{"formula": "Ag2TeO3 (silver tellurite)", "sg": "P21/c, no. 14", "case": "(0 0 1) surface, 3.6 Å thin film", "xc": "r2SCAN", "EA [eV]": 2.59}
{"formula": "ordered InGaS1.5Se1.5(1 0 0) slab", "sg": "C2, no. 5", "case": "14.3 Å thin film", "xc": "r2SCAN", "EA [eV]": 5.26}
{"formula": "ZrI2 (zirconium diiodide)", "case": "neutral I vacancy (VI) (site 2 of 2) in a sheet, 36-site supercell", "xc": "r2SCAN", "EA [eV]": 3.68}
{"formula": "dittmarite-type KH2MnPO5(1 0 0) slab", "case": "5.7 Å thin film", "xc": "r2SCAN", "remark": "not the ground state", "EA [eV]": 1.74}
{"formula": "BaSbAsO6(11-20) slab", "sg": "P312, no. 149", "case": "10.3 Å thin film", "xc": "r2SCAN", "EA [eV]": 4.09}
{"formula": "AlInTe3(0 1 0) slab", "sg": "Cc, no. 9", "case": "6.4 Å thin film", "xc": "r2SCAN+D3(BJ)-ATM", "EA [eV]": 4.19}
{"formula": "Na2UO4", "sg": "Pbam", "case": "(100) surface, 8.5 Å film", "xc": "HSE06", "EA [eV]": 3.13}
{"formula": "Ge3N4 (germanium nitride)", "case": "(0001)-oriented film, roughly 8 Å in thickness, outermost N sites occupied by Sb", "xc": "BLYP", "EA [eV]": 4.20}
{"formula": "In4GaN5", "sg": "Imm2", "case": "(100) surface, 3.4 Å film", "xc": "r2SCAN+SOC", "EA [eV]": 4.02}
{"formula": "CsBH4 (cesium borohydride)", "sg": "F-43m, no. 216", "case": "(0 0 1) surface, 7.2 Å thin film", "xc": "HSE06", "EA [eV]": 0.68}
{"formula": "PbAt2", "sg": "P63mc, no. 186", "case": "2D sheet, thickness 1 layer", "xc": "mBEEF", "EA [eV]": 3.90}
{"formula": "ZnLi2Si(0001) slab", "sg": "P63/mmc, no. 194", "case": "4.1 Å thin film", "xc": "HSE06", "EA [eV]": 1.70}
{"formula": "InCu2LaO4(11-20) slab", "sg": "P-3m1, no. 164", "case": "7.2 Å thin film", "xc": "PBEsol", "EA [eV]": 3.45}
{"formula": "AlInBP3(0 1 0) slab", "sg": "Imm2, no. 44", "case": "7.4 Å thin film", "xc": "HSE06", "EA [eV]": 4.66}
{"formula": "CoSb2O3Br2", "case": "Pb-on-Sb substitution (PbSb) in a sheet, dopant: Pb, 25%", "xc": "HISS", "remark": "not the ground state; doubtful", "EA [eV]": 4.80}
{"formula": "ScYN2(0 0 1) slab", "sg": "I41/amd, no. 141", "case": "9.3 Å thin film", "xc": "HSE06", "EA [eV]": 2.55}
{"formula": "CaCsSbBr6(11-20) slab", "sg": "P312, no. 149", "case": "14.7 Å thin film", "xc": "r2SCAN", "EA [eV]": 3.47}
{"formula": "Mg2C3 (magnesium sesquicarbide)", "sg": "C2/m, no. 12", "case": "(0 1 0) surface, 14.0 Å thin film", "xc": "HSE06", "EA [eV]": 2.10}
{"formula": "AgCsS3(1 0 0) slab", "sg": "C2/c, no. 15", "case": "11.2 Å thin film", "xc": "HSE06", "EA [eV]": 5.12}
{"formula": "Cs3Bi2Cl9 (cesium nonachlorodibismuthate)", "sg": "P321, no. 150", "case": "(0001) surface, 9.4 Å thin film", "xc": "PBEsol+D3", "EA [eV]": 3.23}
{"formula": "Y2VAsO8", "sg": "I-4m2", "case": "(100) surface, 10.6 Å film", "xc": "HSE06", "EA [eV]": 3.64}
{"formula": "K2RbI3(0 1 0) slab", "sg": "Immm, no. 71", "case": "10.7 Å thin film", "xc": "PBEsol", "EA [eV]": 1.71}
{"formula": "La2NSeF(0 1 0) slab", "sg": "C2/m, no. 12", "case": "8.1 Å thin film", "xc": "HSE06", "EA [eV]": 1.82}
{"formula": "SnInYBr6(11-20) slab", "sg": "P312, no. 149", "case": "3.7 Å thin film", "xc": "PBEsol", "EA [eV]": 3.67}